{"compound": "otherwise bare amorphous HfO2 slab carrying 7.5 adsorbed HCl per nm²", "system": "surface unit cell of 1.20 nm²", "method": "r2SCAN+rVV10", "remark": "a rebuilt layer, which a real surface needn't reach; from a provisional projection; one patch of a glass that a learned potential made", "average Cl–Hf ICOHP of added Cl bonded to 1 Hf [eV]": -5.14, "ICOBI_avg (Cl–Hf) for added Cl with 1 Cl–Hf bonds": 0.87}